Crystal & Symmetry & Case & Method & Remark & Result \\
\hline
H-adsorbed Rh(100) (θ = 10.5 H/nm², initially adsorbate-free surface) & - & removal of one surface atom as Rh(g), surface unit cell of 1.15 nm² & rev-vdW-DF2//r²SCAN+rVV10 & not checked against measurements; an upper bound; r2SCAN+rVV10's magnetism here may be an artefact & removal energy (at the easiest site found, with any ligands taken from the surface) 6.83 eV \\
transition state for the gas-phase ligand-exchange reaction IrCl(CO)3 + SiH2I2 → IrI(CO)3 + SiH2ClI & - & singlet pathway & ωB97X-D3(BJ) & - & Ir-Cl distance (breaking bond) 2.61 Å; Ir-Cl Mayer bond order (breaking bond) 0.28; Si-I distance (breaking bond) 2.67 Å; Si-I Mayer bond order (breaking bond) 0.70; Ir-I distance (forming bond) 2.66 Å; Ir-I Mayer bond order (forming bond) 0.56 \\
layered hexagonal AlN alloyed with Ca and Zr (8.33% and 8.33% of the cation sublattice, respectively), flat layers imposed & - & lattice-matched in plane to wurtzite (0001), biaxially strained by 0%, one SQS supercell (Al40Ca4Zr4N48) & r²SCAN & not checked against measurements & energy relative to the wurtzite film 367.7 meV per formula unit \\
H-terminated Ge(111) with one H per top-layer Ge atom & - & reaction Ge-H* + Si2Cl6 → Ge-Si(SiCl3)Cl2* + HCl (ligand exchange on a hydrogen-ended surface; SiCl3 = trichlorosilyl), surface cell area 1.25 nm² & transition-state theory on rev-vdW-DF2//r²SCAN+rVV10 & not checked against measurements & log10 of the rate of crossing the barrier in s⁻¹ (from the gas at 1 Torr, per free site, 100 °C) -20.7; log10 of the rate of crossing the barrier in s⁻¹ (from the gas at 1 Torr, per free site, 200 °C) -16.2; log10 of the rate of crossing the barrier in s⁻¹ (from the gas at 1 Torr, per free site, 300 °C) -13.2; log10 of the rate of crossing the barrier in s⁻¹ (from the gas at 1 Torr, per free site, 400 °C) -11.0; log10 of the rate constant of crossing the barrier in s⁻¹ (from the adsorbed state, 100 °C) -11.9; log10 of the rate constant of crossing the barrier in s⁻¹ (from the adsorbed state, 200 °C) -6.6 \\
Pca2_1 Hf0.5Zr0.5O2(111) ferroelectric capacitor with Rh(111) electrodes under short-circuit boundary conditions & - & 6 cation planes thick, ordered alloy, fcc Rh strained to fit the film, abrupt single-domain model, polarization counted from cubic fluorite, with 1/2 O added for each outermost cation at its top interface, polarized toward the top interface & HSE06 band edges on the r²SCAN+rVV10 line-up & this method missed its lab check & electron barrier (interface that the polarization points away from) 2.62 eV; electron barrier (interface that the polarization points toward) 3.26 eV; hole barrier (interface that the polarization points away from) 3.14 eV; hole barrier (interface that the polarization points toward) 2.50 eV \\
Si3Ge (P-4m2) with Bi on 3.12% of the Ge sites (3.8×10²⁰ cm⁻³) & - & ordered alloy, periodic array of neutral dopants, at the undoped r2SCAN lattice, no spin-orbit coupling & LAK on r²SCAN geometries & not checked against measurements & shift of the valence band edge on doping (aligned at the host's cores) -0.012 eV; spectral weight kept by the valence band edge 100 %; share of the valence band edge on Bi 1.4 %; shift of the conduction band edge on doping (aligned at the host's cores) -0.149 eV; spectral weight kept by the conduction band edge 84 %; share of the conduction band edge on Bi 9.2 % \\
monoclinic Ga2O3 & - & O vacancy, O site, CN = 4, charge state 0 & r²SCAN + T-matrix & not checked against measurements; a lower structure may have been missed; this charge state may not be the stable one & lowest resonant phonon-scattering frequency (sharp or broad, from the scattering phase shifts) 2.3 THz \\
breaking of the Si-O bond in a cluster model of SiO2, Si(OH)3-OSi(OH)2F, on reaction with OH⁻ in the aqueous phase & - & associative pathway, 3 additional explicit waters, etchant concentration 1 mol/L & LC-ωPBE-D3(BJ)/SMD//B3LYP-D4 & this method missed its lab check & Gibbs energy of the reactant complex relative to the separated reactants (25 °C) -39.2 kJ/mol; Gibbs energy of the first transition state relative to the separated reactants (Si-O forms and 2 H transfers, 25 °C) 26.5 kJ/mol; Gibbs energy of the intermediate relative to the separated reactants (adduct, 25 °C) -1.6 kJ/mol; Gibbs energy of the second transition state relative to the separated reactants (Si-O breaks, 25 °C) 17.6 kJ/mol; Gibbs energy of the product complex relative to the separated reactants (25 °C) -19.3 kJ/mol \\
Si2CN4 & Aea2 & interstitial Pd, in the growth that favours it most, with chemical potentials relative to the elements of 0 eV for Pd & r²SCAN with HSE06 band edges & a lower state may be missing; an unsure finite-size correction; not checked against measurements & formation energy with Fermi level at valence band top (charge +3) -0.24 eV; formation energy with Fermi level at valence band top (charge +2) -0.82 eV; formation energy with Fermi level at valence band top (charge -3) 16.43 eV; formation energy with Fermi level at valence band top (charge -4) 22.60 eV \\
wurtzite GaN & - & defect pair of phosphorus incorporated on the nitrogen sublattice and fluorine at an interstitial site, charge +3, C1 symmetry, atom: the defect's P, with 2 N and 5 Ga as neighbours & r²SCAN & the structure may be metastable in r2SCAN & on-site force constant (stiffest axis, with all other atoms held) 30.4 eV/Å²; on-site force constant (middle axis, with all other atoms held) 26.1 eV/Å²; on-site force constant (softest axis, with all other atoms held) 20.5 eV/Å² \\
Cu & No. 225 & substitutional Zr-S pair (both on Cu sites), 108-site cell, d_pair = 4.57 Å, site-to-site distance 4.37 Å, 2 host neighbors in common & r²SCAN & this method missed its lab check on indium's pairs in Cu and Ag & binding energy (positive if they attract) 0.038 eV \\
(100) face of ZnCl2 in the δ phase & - & ligand transfer Cl* + Sn(acac)2 → acac* + SnCl(acac), which hands acac to a top Zn atom (originally bonded to 4 Cl), surface unit cell of 1.82 nm² & RPBE//r²SCAN+rVV10 & not checked against measurements & adsorption energy before reaction (negative if bound) 0.58 eV; reaction energy (from the separated reactants to the adsorbed products, before desorption) 1.95 eV; reaction energy (from the separated reactants to the separated products, in the surface's lowest form found) 0.25 eV \\
α-Al2O3 & R-3c & Mg on Al's site, charge +1, spin 1, about C1 symmetry, nucleus: Al with 6 O at 1.83 to 1.99 Å, 6.6 Å from the atom with the most spin & HSE & - & quadrupole coupling eQVzz/h of ²⁷Al -2.52 MHz; field-gradient asymmetry η 0.49; net spin on the atom (in its Voronoi cell) -0.008 electrons; net s spin on the atom (in its PAW sphere) -0.003 electrons; net p spin on the atom (in its PAW sphere) -0.005 electrons; net d spin on the atom (in its PAW sphere) -0.002 electrons \\
TaC & No. 225 & free-standing (111) slab, 1.16 nm thick,, 9 atomic layers, Ta-terminated on both sides, T = 300 K, transport along [1-21] & PBEsol on rescaled r²SCAN geometries & not checked against measurements & ballistic conductance per width 6.07 G₀/nm; ballistic conductance per cross-sectional area 0.408 ×10¹⁵ S/m²; ratio to the bulk's ballistic conductance per area 0.365; ratio to the bulk's conductivity (at the same constant relaxation time) 0.159 \\
amorphous In-Ga oxide (In:Ga = 1:2) & - & O atom (bonded to 3 In at 2.08 to 2.15 Å), defect-free, quenched sample 3 & r²SCAN with semicore states & such values missed their lab check; a learned potential made the glass & quadrupole coupling C_Q of ¹⁷O 5.01 MHz \\
silicon-rich hydrogenated amorphous silicon nitride (SiN:H) with 13% H (modelled as Si52N56H16) & - & reaction Si-Si + HCl → Si-Cl + H-Si of one molecule with one Si-Si bond, lowest found in a search over such bonds & r²SCAN+rVV10 & barely checked against measurements; the glass is a bond-switching model; probably about 0.2 eV too low, to judge by coupled cluster on molecules; the molecule may have easier ways to react; the attacked bond doesn't fully break; a higher saddle may lie on the way & transition-state energy (relative to the free gas and the empty glass) 0.78 eV \\
Pt-for-Ti substitution in amorphous Ti38B25N37 & - & average over sites & r²SCAN & not checked against measurements; a learned potential made the glass & substitution energy (against bulk Pt and bulk Ti) 2.91 eV \\
Ga-Y co-doped wurtzite AlN with 12.5% Ga and 12.5% Y on the cation sites & - & zero pressure, single Al36Ga6Y6N48 SQS realization, uniform (no nucleation or domain walls) switching through the layered hexagonal structure & GGA-PBEsol & the same calculation in r2SCAN+rVV10 missed its lab check; real films switch at far lower fields & intrinsic coercive field from the path's steepest slope (forward) 24.8 MV/cm; intrinsic coercive field from the path's steepest slope (backward) 25.2 MV/cm \\
dehydrated amorphous SiO2 with strained, exposed Si sites and 1.4 free OH/nm² & - & O atom (bonded to O, and to Si of the surface) of intact adsorbed O3, θ = 0.69 nm⁻² & PBEsol ΔSCF on r²SCAN+rVV10 geometries & not checked against measurements; one small patch, and a learned potential made the glass; the surface is metastable, as it has a lower form; less sure, as electrons probably drifted into a level that the hole pulls down & core-level O 1s binding-energy shift (relative to O bonded to O in gaseous O3) -3.23 eV \\
reaction AlH3(N(CH3)3)* → AlH3* + N(CH3)3* on Al-terminated Al3Ti(110) precovered with 17.9 Ti per nm² & - & 1.4 nm² surface supercell & rev-vdW-DF2 & this method missed its lab check on clean surfaces' barriers; the surface itself rearranges; the program warned about an electronic state; further bonds break past the saddle & energy of the transition state relative to the gas-phase reactant -3.43 eV; energy of the transition state less that on the clean surface, both relative to the gas -2.55 eV \\
gas-phase oxidative addition Ru(cymene) + Si2H6 → Ru(cymene)(SiH3)2 & - & cymene: p-cymene & ωB97M-V//ωB97X-D3(BJ) (ωB97X-V for some structures) & this method missed its lab check on transition metals' reaction enthalpies; a species has a lower, rearranged form; a species is a high-lying triplet, not what would really form & reaction enthalpy at 298 K -175.5 kJ/mol; Gibbs energy of reaction at 100 °C and 1 bar -113.2 kJ/mol; Gibbs energy of reaction at 200 °C and 1 bar -95.5 kJ/mol; Gibbs energy of reaction at 300 °C and 1 bar -77.8 kJ/mol; Gibbs energy of reaction at 400 °C and 1 bar -60.0 kJ/mol \\
ordered Hf0.5Zr0.5O2 & No. 7 & defect pair of tantalum incorporated on the hafnium sublattice and hydrogen at an interstitial site, net magnetization 1 μB (q = -1), 0 μB (q = -2), metastable geometry for q = -2 & DD-r²SCAN & a lower electronic state was found; the host also self-traps holes; such values missed their lab check & vertical emission energy if radiative (hole capture at charge -2) 4.31 eV \\
otherwise H-covered 3C-SiC(001)-2×1 & - & band of the bend of SiH bonded to two C and Si (the lower in wavenumber of 2 such; one mode per cell) beside the reacting site before the step C2H2(g) → C2H2* (at the two atoms of one dimer (bare Si and bare Si)), 1.5 nm² supercell & rev-vdW-DF2 & less sure, as it couples to atoms that were held & harmonic wavenumber 616 cm-1 \\
substitutional N on an O site near the amorphous Al2O3/amorphous InGaZn4O7 interface & - & in the amorphous InGaZn4O7, 6.4 Å away from interface 1 & HSE & one site in one model; a metastable level; the glass itself may hold the carrier; a nearby site is lower; a lower state of another sort isn't counted; includes a wider rearrangement of the stack; this method missed its lab check & transition level above valence band of amorphous InGaZn4O7 (+5/+4) 1.62 eV \\
Mn dissolved interstitially in amorphous silicon nitride SiN:H with 20% H & - & q = 0, average of the lowest-energy sites of the cells & DD-PBE0 on r²SCAN geometries & not checked against measurements; the glass is a bond-switching model; the guest binds to a flaw of the glass in some cells & solution energy (against a free Mn atom) -2.24 eV \\
otherwise clean AlSb(110) & - & reaction C2H5* + H* → C2H6(g) (recombinative desorption) at two top atoms that face each other across a trough (Al-C2H5 and Sb-H), 1.61 nm² cell & r²SCAN+rVV10 & not checked against measurements & reaction energy (to the separated products) -0.53 eV; reaction energy (to the adsorbed products, before desorption) -0.79 eV; desorption energy of the gaseous product 0.26 eV \\
amorphous indium gallium zinc oxide with an atomic ratio of In:Ga:Zn = 3:1:1 & - & In atom (bonded to 7 O; to 6 O without the defect; 3.09 Å from the defect) at interstitial H (charge -1; as a hydroxyl; nearest metals Zn at 2.6 Å, In at 2.9 Å, In at 2.9 Å, Ga at 3.0 Å and In at 3.1 Å) & r²SCAN & such values missed their lab check, which had only other elements; a learned potential made the glass; it may ionize in a larger cell; metals trap two of the electrons, and in HSE06 such forms are almost never as stable as charge +1 & quadrupole coupling C_Q of ¹¹⁵In -214 MHz; field-gradient asymmetry η 0.52 \\
interstitial H in amorphous In2O3 (in cells of 150 atoms) & - & - & HISS & a learned potential made the glass; not checked against measurements & standard deviation over samples of the transition level (+1/-1, between each charge's most stable site, counting only the hydride at -1) 0.09 eV \\
the aqueous cleavage of the Si-H bond of SiF3-H by NH2O⁻ & - & 3 further explicit waters, etchant at 1 mol/L, associative path & ωB97M-V/C-PCM//B3LYP-D4 & this method missed its lab check; the change with temperature is unreliable & log10 of the Eyring rate per bond in s⁻¹ (80 °C, 1 mol/L of etchant) 4.2 \\
α-Ga2O3:Ti (R-3c) with 1.56% of Ga replaced by Ti (6.5 × 10^20 cm^-3) & - & neutral dopants repeated periodically, r2SCAN lattice constants of the undoped host, site symmetry 1, SOC neglected & TASK on r²SCAN geometries & not checked against measurements; another form is close in energy, and other methods may prefer it & calculated mean energy of the majority-spin Ti d level in the gap (above the valence band edge) 4.21 eV; calculated bottom of the majority-spin Ti d level in the gap (above the valence band edge) 4.21 eV; calculated top of the majority-spin Ti d level in the gap (above the valence band edge) 4.21 eV; filling of the majority-spin Ti d level in the gap 100 %; share on Ti of the majority-spin Ti d level in the gap 88 % \\
a-InZnO (In:Zn = 2:1) & - & Zn atom (bonded to 5 O; 3.94 Å from the defect) at an O vacancy with one H 4.4 Å away (charge -1; as H on metal; the missing O was bonded to 2 In and 2 Zn; the metals nearest to the vacant site are In at 1.8 Å, In at 2.0 Å, Zn at 2.2 Å, Zn at 3.2 Å and In at 3.5 Å) & r²SCAN & such values missed their lab check; a learned potential made the glass; the structure isn't a minimum in HSE06; it may ionize in a larger cell; metals trap two of the electrons, and in HSE06 such forms are almost never as stable as charge +1 & quadrupole coupling C_Q of ⁶⁷Zn -19.7 MHz; field-gradient asymmetry η 0.11 \\
near-interface V_Al in a pseudomorphic Al0.25Ga0.75N/GaN(0001) heterostructure & - & Al0.25Ga0.75N side of interface 2, which is the N-polar (000-1) face of GaN, 1.0 Å in, 4 N nearest neighbours & r²SCAN & one site in one model; one charge is only metastable; the defect moves or rebonds away from this site; the same calculation in HSE06 missed its lab check & transition level above valence band of GaN (+4/+3) -0.48 eV \\